First-principles data

## BaOsF$_6$ in R$\bar{3}$
DFT-r2SCAN results
formation enthalpy: -2.83 eV atom⁻¹

## CuGaSe$_2$ in P4$_2$/m
DFT-r2SCAN results
calculated bandgap energy: 1.90 eV
expt.: CuGaSe2 (chalcopyrite, I-42d): band gap = 1.68 eV

## Pt$_3$SSe$_5$ in P31m, uniaxially strained by +1.5% along [11$\bar{2}$0]
HSE06+D3(BJ) results
remark: doubtful: it relaxed to a cell whose proportions differ from the given one's by over 8%
calculated bandgap energy: 0.00 eV

## ZrCoPtAl in F$\bar{4}$3m
BLYP results
volume: 16.4 Å3/atom

## C$_2$H$_{12}$F$_6$N$_2$Si in C2/c
DD-RSH-CAM results
calculated smallest valence-to-conduction band gap at the same k-point: 13.78 eV

## LiLa2FeO6 in R-3, -0.75% uniaxial strain along [0001]
mBJ results
remark: not the ground state
magnetic moment: 0.30 μB/atom

## Al$_2$SiSe in R$\bar{3}$m
DFT-HSE06 results
D(E) averaged from about 0.2 eV below to about 0.2 eV above E$_F$: 0.254 states/eV per atom
average v$_F$: 10.35 10⁵ m/s
shear modulus (VRH average): 36.87 GPa
VRH-averaged elastic modulus E: 96.54 GPa
elastic stiffness constant C$_{11}$: 123.6 GPa
elastic stiffness constant C$_{12}$: 70.44 GPa

## Mg$_2$YSbO$_6$ in R3
DFT-r2SCAN results
calculated density: 5.066 g/cc
average distance from each atom to its closest neighbor: 2.026 Å
a-axis lattice constant: 5.307 Å
unit cell dimension c: 14.32 Å
mean distance d$_{avg}$ of the 6 nearest atoms from the Y site: 2.272 Å